We ran DFT-r2SCAN on TaMnCo₂ (P4/mmm, #123) (spins parallel) and found that its largest spin moment on one atom is 3.134 μB.